DFT results

Crystal; Space group; Theory; Result
WSeS; P3̄m1; r2SCAN+rVV10; "average QTAIM atomic volume of W 13.4 Å^3; average QTAIM atomic volume of Se 23.1 Å^3; average QTAIM atomic volume of S 21.5 Å^3"
NbW₄Si₁₀; I4/mmm; r2SCAN; "average QTAIM atomic volume of Nb 13.3 Å^3; average QTAIM atomic volume of W 15.3 Å^3; average QTAIM atomic volume of Si 13.0 Å^3"
DyMoC₂; Pnma; r2SCAN; "average QTAIM atomic volume of Dy 13.8 Å^3; average QTAIM atomic volume of Mo 12.5 Å^3; average QTAIM atomic volume of C 12.8 Å^3"
Ba₂PtZrO₆; Fm3̄m; r2SCAN; "average QTAIM atomic volume of Ba 21.4 Å^3; average QTAIM atomic volume of Pt 12.0 Å^3; average QTAIM atomic volume of Zr 9.8 Å^3; average QTAIM atomic volume of O 12.3 Å^3"
Mg₂Se₃O₈; C2/c; r2SCAN; "average QTAIM atomic volume of Mg 4.8 Å^3; average QTAIM atomic volume of Se 15.9 Å^3; average QTAIM atomic volume of O 15.5 Å^3"
Nb6RuPd; I4/mmm; r2SCAN; "average QTAIM atomic volume of Nb 16.2 Å^3; average QTAIM atomic volume of Ru 20.4 Å^3; average QTAIM atomic volume of Pd 19.0 Å^3"
C₁₄H₉O₁₀S₂Yb; P1̄; r2SCAN+rVV10; "average QTAIM atomic volume of Yb 12.3 Å^3; average QTAIM atomic volume of H 4.6 Å^3; average QTAIM atomic volume of C 9.9 Å^3; average QTAIM atomic volume of O 17.0 Å^3; average QTAIM atomic volume of S 5.0 Å^3"
Y₈GeAs₄S₃; R3̄m; r2SCAN; "average QTAIM atomic volume of Y 15.6 Å^3; average QTAIM atomic volume of Ge 33.6 Å^3; average QTAIM atomic volume of As 32.8 Å^3; average QTAIM atomic volume of S 29.1 Å^3"